DFT results

[r²SCAN+rVV10] Al5C3N(0001) deposited on BiTaO4(010): work of separation = 0.626 J/m², shortest distance across = 1.91 Å, interface dipole = 0.614 eV